Calculated properties

| formula | symmetry | system | theory | result |
|---|---|---|---|---|
| Li2PdBr6 | P-31m, #162 | neutral point defect Br_Li, supercell of 27 atoms | r2SCAN+D3(BJ) | mean outward shift of the defect site's first shell of neighbours 0.316 Å; largest shift of a host atom 0.321 Å |
| TiCoNi2Al2 | Cmmm, #65 | - | PET-OMat-S (machine-learned potential) | lowest optical phonon at the zone centre (negative if imaginary) 103.8 cm⁻¹ |
| Ta3W4Cr | P4/mmm, #123 | - | DFT (r2SCAN) | lattice constant a 3.174 Å; lattice constant c 12.73 Å |
| Ti5Rh3 | P63/mcm, #193 | neutral point defect V_Ti (8-fold site), 32-atom host supercell, Ti-rich regime | optPBE-vdW | formation energy 1.07 eV |